Crystal	Space group	Case	Method	Remark	Result
pentatitanium trisilicide	#193	N interstitial defect, under 1 bar of N2, if no compound forms	r2SCAN+rVV10 on rescaled r2SCAN geometries	not checked against measurements; beyond the dilute limit, so only a formal value	log10 of the solubility in N atoms per host atom (100 °C) 49.8; log10 of the solubility in N atoms per host atom (400 °C) 25.3; log10 of the solubility in N atoms per host atom (800 °C) 14.0
β-Si3N4(0001) with 6.0 NH2 and 6.0 NH per nm²	-	N atom (in C8H20N3W; bonded to C and W; one of 2 alike) of the adsorbed product of the step N-W(NtBu)2(NMe2)* + NH3 → N-W(NtBu)2(NH2)* + HNMe2 (earlier: W(NtBu)2(NMe2)2 binds at N-H and loses NMe2 as HNMe2), coverage 0.67 per nm²	r2SCAN ΔSCF on r2SCAN+rVV10 geometries	its lab check passed, but had no case like this; the product may have lower forms	core-level N 1s binding energy (from the vacuum level of the adsorbate-free surface, calibrated to one measured line) 401.12 eV; core-level N 1s binding-energy shift (relative to the substrate's own line) 0.70 eV; initial-state part of the N 1s shift (relative to the substrate's own line) 1.14 eV; final-state (screening) part of the N 1s shift (relative to the substrate's own line) -0.44 eV
hafnium orthosilicate	#141	complex of a Si-on-Hf antisite defect and a missing O atom, charge +1, spin 1/2, about Cs symmetry, nucleus: O with 1 Si at 1.63 Å and 2 Hf at 2.09 to 2.31 Å, 3.27 Å from the atom with the most spin, mean of 2 alike	DD-PBE0 on HSE06 geometries	this charge is never the stable one	isotropic ¹⁷O hyperfine coupling a -3.84 MHz; axial ¹⁷O hyperfine coupling b (A∥ = a + 2b) -1.57 MHz; net spin on the atom (in its Voronoi cell) 0.018 electrons
gas-phase dissociation Co(NH2)(iPr-amd) → Co(iPr-amd) + NH2	-	iPr-amd: N,N'-diisopropylacetamidinato	r2SCAN-D4//ωB97X-D3(BJ)	not checked against measurements	bond dissociation energy at 0 K 3.62 eV
ordered Hf0.5Zr0.5O2	#7	complex of La substituting for Hf and W substituting for Hf, polar orthorhombic phase, Hf and Zr in alternate (001) planes, charge -1, spin 1, about C1 symmetry, nucleus: Hf with 7 O at 2.04 to 2.24 Å, 3.48 Å from the atom with the most spin	r2SCAN on HSE06 geometries	-	net spin on the atom (in its Voronoi cell) 0.004 electrons
amorphous oxide of Ga and Zn in the atomic ratio 2:1	-	Ga atom (bonded to 4 O; to 5 O without the defect; 2.37 Å from the defect) at an O vacancy (charge +2; the missing O was bonded to 3 Ga; nearest metals Ga at 2.3 Å, Ga at 2.4 Å, Ga at 2.7 Å, Zn at 2.9 Å and Ga at 3.1 Å)	DFT-r2SCAN	such values missed their lab check; a learned potential made the glass; includes a lasting rearrangement of the glass	quadrupole coupling C_Q of ⁷¹Ga 13.5 MHz; field-gradient asymmetry η 0.89
Pt_6 cluster on the clean RuAl(110) surface	-	lowest form found, unreacted with the surface	r2SCAN+rVV10	this method missed its lab check; a larger cell may hold a lower, longer shape; the program warned about an electronic state; the slab's magnetism may be an artefact	binding energy per atom against isolated adatoms (positive if bound) 0.23 eV; energy to detach one atom as an isolated adatom 0.33 eV; energy per atom relative to the bulk metal 0.04 eV; binding energy per atom against free atoms (positive if bound) 6.07 eV; energy to split into adsorbed clusters of 4 and 2 atoms 0.82 eV; energy to split into adsorbed clusters of 3 and 3 atoms 0.34 eV
zinc-blende ZnS(110), with one H2S for each top Zn, a third of them split into SH and H	-	band of the S-H stretch of hydrogen-bonded SH2 bonded to Zn (one mode per cell) at the reacting site after the step S-H* + HfCl4 → S-HfCl3* + HCl, 1.2 nm² cell	r2SCAN+rVV10	the product may have lower forms	harmonic wavenumber 2205 cm-1; harmonic wavenumber with D in place of H 1586 cm-1
a-SiO2 with OH:Si = 1:6 (Si36O75H6 cell)	-	reaction Si-O + HBr → Si-Br + H-O of one molecule with one Si-O bond, at one 1.61 Å bond picked as typical, with the attacked Si bonded to 4 O, and the leaving O to 2 Si at an angle of 156° to the bond	PBE0-D3(BJ) on r2SCAN+rVV10 geometries	barely checked against measurements; the glass is a bond-switching model; probably about 0.2 eV too low, to judge by coupled cluster on molecules	transition-state energy (relative to the free gas and the empty glass) 2.00 eV; activation barrier (from the molecule's lowest state beside the bond) 2.07 eV
P21/c monoclinic phase of ZrO2 with Ho dopants at 12.5% of cation sites and charge-neutralizing O vacancies at 3.12% of sites	-	stress-free, one quasi-random Zr28Ho4O62 cell	r2SCAN+rVV10	-	mean static permittivity (at fixed strain) 19.3; lowest principal static permittivity (at fixed strain) 16.6; middle principal static permittivity (at fixed strain) 19.9; highest principal static permittivity (at fixed strain) 21.5
amorphous oxide of In and Zn in the atomic ratio 1:2	-	Zn atom (bonded to 5 O; 2.95 Å from the defect) at interstitial H (charge -1; as H on metal; nearest metals Zn at 1.7 Å, Zn at 1.7 Å, Zn at 2.6 Å, Zn at 2.7 Å and Zn at 2.9 Å)	DFT-r2SCAN	not checked against measurements; a learned potential made the glass; usually not the lowest form at this charge; includes a lasting rearrangement of the glass; without the cell's charged background, about 0.2 eV higher per unit of positive charge; with the core hole its sign may differ	initial-state Zn 1s binding-energy shift (relative to its element's mean in the defect-free film) -0.31 eV; initial-state Zn 1s binding-energy shift (relative to the same atom without the defect) -0.13 eV
α-Ga2O3 (R-3c) with F on 2.08% of the O sites (1.3×10²¹ cm⁻³)	-	periodic array of neutral dopants, at the undoped r2SCAN lattice, no spin-orbit coupling	TASK on r2SCAN geometries	not checked against measurements	band velocity relative to the undoped band's (corrected for the array's band folding, at the Fermi surface) 1; spectral weight kept by the unfolded band (at the Fermi surface) 98 %; share of the band on F (at the Fermi surface) 0.7 %; share of the band on the replaced atom before doping (at the Fermi surface) 1.0 %
single cobalt adatom at an A-type step, with its square microfacet, on Au(111)	-	-	RPBE	the same calculation in r2SCAN+rVV10 missed its lab check on barriers	hopping barrier on the upper terrace 0.114 eV; hopping barrier along the step's foot 0.572 eV; barrier for descending the step by a hop, from its upper edge 0.375 eV; Ehrlich-Schwoebel barrier by a hop (descent saddle less terrace saddle) 0.218 eV; barrier for descending the step by exchange, from its upper edge 0.028 eV; Ehrlich-Schwoebel barrier by exchange (descent saddle less terrace saddle) -0.128 eV
clean (0001) surface of cobalt	-	surface Co atom (bonded to 9 Co, and to N of the adsorbate; 0.2 Å above the adsorbate-free surface's top heavy atom) beside intact adsorbed HNMe2, coverage 1.19 per nm²	r2SCAN ΔSCF on r2SCAN+rVV10 geometries	its lab check passed, but had no case like this; about the mean of a spin-split line	core-level Co 2p3/2 binding-energy shift (relative to the substrate's own line) -0.07 eV; initial-state part of the Co 2p3/2 shift (relative to the substrate's own line) -0.16 eV; final-state (screening) part of the Co 2p3/2 shift (relative to the substrate's own line) 0.09 eV
MnCl2 (10-14) surface	-	reaction Mn* + 2 Cl* + CH3CN(g) → Mn vacancy + MnCl2(CH3CN)(g) at a top Mn atom (originally bonded to 5 Cl), 1.58 nm² cell	rev-vdW-DF2//r2SCAN+rVV10	not checked against measurements	overall reaction energy per atom removed 1.51 eV
monoclinic gallium(III) oxide	-	Cr substituting for Ga, octahedral Ga site, charge +1, 2 unpaired electrons, no free-carrier scattering, 1e20 defects/cm³	HSE06 (partly with r2SCAN force constants) + T-matrix and Boltzmann transport	the same calculation in r2SCAN missed its lab check on dopants that give free carriers; the defect's scattering is probably a little low; leaves out scattering by the defect's spin or reorientation; the change in the bonds probably reaches beyond the atoms calculated; the longest shear waves are probably too slow	mean phonon-defect scattering rate (1 THz) 1.2 ns⁻¹
atomic H on N(CH3)2-precovered (4.3 nm⁻²) Al/Ni-terminated NiAl(110)	-	0.94 nm² cell	rev-vdW-DF2	-	net Bader charge on the adsorbate -0.43 e; work function change on adsorption 0.00 eV; highest harmonic wavenumber of the adsorbate 1185 cm-1
Rh(MeCp)(chd) adsorbed on Rh(111) precovered with 1.3 (MeCp) per nm²	-	1.57 nm² cell, chd: 1,3-cyclohexadiene	RPBE//rev-vdW-DF2	the same calculation in rev-vdW-DF2 missed its lab check on clean surfaces	adsorption energy (negative if bound) 0.84 eV; change in adsorption energy from the clean surface (positive if weaker) 0.32 eV
near-interface H interstitial in HfO2/Si(001)	-	0.1 Å into the amorphous HfO2 from interface 2, the lower (001) face of Si against HfO2, bonded to 1 O at charge +1, bonded to 1 H at charge -1	DFT-r2SCAN	one site in one model; shallow levels aren't counted; the defect moves or rebonds away from this site; its depth differs with its charge	stable charge with the Fermi level at the VBM of Si 1 e; stable charge with the Fermi level at the CBM of Si -1 e
(2×1) Si0.5Ge0.5(100) with one chlorine atom chemisorbed on each atom of the surface dimers	-	etch step H(g) → H (on the site's neighbour Si), with none of the surface's bonds parted (the first reaction of H• near the Si-Si back bond of (*Si)2SiCl2; once the site has reacted with 1 Cl2), near the site: one Si that starts bonded to Si at 2.33, Si at 2.35, Si at 2.35 and Ge at 2.41 Å, 1.22 nm² cell	RPBE//r2SCAN+rVV10	r2SCAN+rVV10 missed its lab check on barriers; another bond may react more easily; includes the strain of a crowded layer; one random arrangement of the alloy; semilocal DFT tends to lower or remove radicals' barriers; the saddle may be that of another motion	activation barrier (from the adsorbed state) 0.24 eV; transition-state energy (relative to the separated reactants) 0.31 eV; reverse barrier 0.97 eV; overall barrier (largest rise from any state to a later one) 0.31 eV
one Rh atom filling a monovacancy 2.1 Å beneath the Ru(0001) surface	-	-	r2SCAN+rVV10 on rescaled rev-vdW-DF2 geometries	the same calculation in rev-vdW-DF2 missed its lab check on pure metals	substitution energy (Rh taken from solid Rh, Ru returned to solid Ru) 0.17 eV; segregation energy (from the like site 4.2 Å deep, negative if this site is favored) 0.22 eV
a bilayer of ZrSSe (Se-Zr-S from the bottom) on SnSe2 in AbC AbC stacking	-	sites lettered from the bottom, anions in capitals, strained to a common lattice	rev-vdW-DF2	not checked against measurements	calculated band gap 0.5 eV
ordered GeSe0.75S0.25	#2	O substituting for Se, an ordered alloy, on the 2i site with 3 Ge neighbours at a mean 2.56 Å	DFT-HSE06	a charge may not be stable; a further charge may be stable	highest stable charge 0.00 e; lowest stable charge -2 e
α-cristobalite SiO2(101) with 4.9 single silanols per nm²	-	C atom (in C8H20HfN2; bonded to 2 H, N and C; C-N 1.45 Å, C-C 1.53 Å) of the adsorbed product of the step O-Hf(NEt2)3* + H → O-Hf(NEt2)2* + HNEt2 (earlier: Hf(NEt2)4 binds at O-H and loses NEt2 as HNEt2), coverage 0.61 per nm²	HSE06 ΔSCF on r2SCAN+rVV10 geometries	its lab check passed, but had no case like this; the product may have lower forms	core-level C 1s binding energy (from the vacuum level of the adsorbate-free surface, calibrated to one measured line) 291.05 eV